At the DFT (r2SCAN) level, the Cu-O pair (Cu on Mo's site and interstitial O) in Mo in Im-3m (108-site supercell, 1.96 Å apart, sharing no host neighbours, O beside 5 Mo) shows a d_min(O-Mo) of 1.97 Å.